{"compound": "BaMg2Bi2", "space_group": "P-3m1", "system": "In substituting for Mg, under +1.5% of biaxial strain in the (0001) plane, 25% In", "method": "PBE", "lattice constant a [Å]": 4.993, "lattice constant c [Å]": 8.229, "mean distance from the doped site to its 4 nearest neighbours [Å]": 3.010, "change in volume per atom [%]": -0.392}
{"compound": "B20 iron monosilicide", "method": "PBEsol", "lattice constant a [Å]": 4.423, "experiment": "a = 4.49 Å (B20, powder, mechanically alloyed, formed alongside B2 Fe(Al,Si))"}
{"compound": "Ge5HfN8", "space_group": "I-4", "system": "Ga at the Ge position (site 2 of 2), 1 out of 10", "method": "PBEsol", "lattice constant a [Å]": 6.964, "lattice constant c [Å]": 6.942, "mean distance from the doped site to its 4 nearest neighbours [Å]": 1.957, "change in volume per atom [%]": 0.724}
{"compound": "GeSi5N8", "space_group": "Pm", "method": "PBE", "lattice constant a [Å]": 7.718, "lattice constant b [Å]": 2.955, "lattice constant c [Å]": 7.741, "density [g/cm³]": 3.523, "mean distance to the nearest neighbour [Å]": 1.750, "β of the conventional cell [°]": 119.8}
{"compound": "In2Al2AsSb3", "space_group": "Pmm2", "system": "Cd substituting for In (next to 2 As and 2 Sb), 1 in 8", "method": "PBEsol", "lattice constant a [Å]": 4.334, "lattice constant b [Å]": 4.412, "lattice constant c [Å]": 12.56, "mean distance from the doped site to its 4 nearest neighbours [Å]": 2.710, "change in volume per atom [%]": -0.372}
{"compound": "SrTiNi2Sb2", "space_group": "R3m", "method": "PBE", "lattice constant a [Å]": 4.316, "lattice constant c [Å]": 24.22, "density [g/cm³]": 6.330, "mean distance to the nearest neighbour [Å]": 2.562, "shortest distance between two atoms [Å]": 2.282}
{"compound": "Cu3Al5", "space_group": "Pm", "system": "Ag substituting for Cu (next to 9 Al and 3 Cu), 8.33% Ag", "method": "PBE", "lattice constant a [Å]": 4.636, "lattice constant b [Å]": 2.799, "lattice constant c [Å]": 9.189, "mean distance from the doped site to its 12 nearest neighbours [Å]": 2.791, "change in volume per atom [%]": 1.481}
{"compound": "WMo3Se2Te6", "space_group": "P3m1", "system": "Al at the Mo position (site 1 of 3), dopant: Al, 11.1%", "method": "rVV10", "lattice constant a [Å]": 3.555, "lattice constant c [Å]": 27.97, "mean distance from the doped site to its 6 nearest neighbours [Å]": 2.794, "change in volume per atom [%]": 1.115}